Within PET-OMat-S+D3(BJ) (machine-learned potential), Al3As2Sb (space group P3m1) is found to have an incompressibility of 65 GPa.

Within PBEsol, LaGaGe (space group #191) is found to have an incompressibility of 73 GPa.

Zr₆AuSn (space group #200) was studied in PBEsol, where its incompressibility equals 121 GPa.

Within PBEsol, Zr2Co2Cu (space group Immm) is found to have an incompressibility of 165 GPa.

Ta₃NbAu (space group #8) was studied in PBEsol, where its incompressibility equals 204 GPa.

InGa₂AlSb₄ (space group #82) was studied in PET-OMAD-S (machine-learned potential), where its incompressibility equals 47 GPa.

Within PET-OMAD-S (machine-learned potential), Al₂SeS (space group #160) is found to have an incompressibility of 21 GPa.

Within PBEsol, ZrW₂MoSi₈ (space group #47) is found to have an incompressibility of 199 GPa.

ZnInGaS₄ (space group #82) was studied in MACE-MPA-0 (machine-learned potential), where its incompressibility equals 43 GPa.

In₃PAsSb (space group #44) was studied in PET-MAD-S 1.6 (machine-learned potential), where its incompressibility equals 54 GPa.

Within PBEsol, YHfSb (space group #129) is found to have an incompressibility of 93 GPa.

Within PET-OMat-S+D3(BJ) (machine-learned potential), MgZnSe₂ (space group #31) is found to have an incompressibility of 40 GPa.

Within PET-OMAD-S (machine-learned potential), LaAgGa6 (space group P4/mmm) is found to have an incompressibility of 68 GPa.

Within SevenNet-0 (machine-learned potential), Co2Sn2Ge (space group P-3m1) (remark: doubtful: it relaxed to a cell whose proportions differ from the given one's by over 8%) is found to have an incompressibility of 106 GPa.

Within PBEsol, LaCu₃ (space group #166) is found to have an incompressibility of 86 GPa.

Within MACE-MPA-0 (machine-learned potential), Na₂Hf₃ZrN₆ (space group #8) is found to have an incompressibility of 130 GPa.

MgGeN₂ (space group #156) was studied in PET-MAD-S 1.6 (machine-learned potential), where its incompressibility equals 137 GPa.

Sr3Ga2O6 (space group I4/mmm) was studied in PBEsol, where its incompressibility equals 123 GPa.

Within PBEsol, Sr3PbSe4 (space group Pmmm) is found to have an incompressibility of 47 GPa.

Within MACE-MPA-0+D3(BJ) (machine-learned potential), CsPbGaCl6 (space group P312) is found to have an incompressibility of 16 GPa.

Cd₂YSbO₆ (space group #146) was studied in PBEsol, where its incompressibility equals 155 GPa.

Within HSE06, Pb₃ZnS₄ (space group #123) is found to have an incompressibility of 48 GPa.

Within GAM, Mg₂LaTaSe₆ (space group #148) is found to have an incompressibility of 45 GPa.

Pb₃MoO₆ (space group #148) was studied in PBEsol, where its incompressibility equals 89 GPa.

SrIrSi (space group #129) was studied in HSE06, where its incompressibility equals 43 GPa.

TaNiSi (space group #216) was studied in PBEsol, where its incompressibility equals 203 GPa.

Within PET-OMAD-S (machine-learned potential), Ga5N2As2Sb (space group R3m) is found to have an incompressibility of 77 GPa.

Within PET-MAD-S 1.6+D3(BJ) (machine-learned potential), HfSn₂GeO₈ (space group #71) is found to have an incompressibility of 216 GPa.

Within SevenNet-l3i5 (machine-learned potential), Al₇N₂P₅ (space group #160) is found to have an incompressibility of 94 GPa.

Within PBEsol, CsNaAg₂Se₂ (space group #164) is found to have an incompressibility of 34 GPa.

Within BEEF-vdW, Ta₄Cr₃ (space group #191) is found to have an incompressibility of 220 GPa.

half-Heusler TiRhSb was studied in PBEsol, where its incompressibility equals 157 GPa.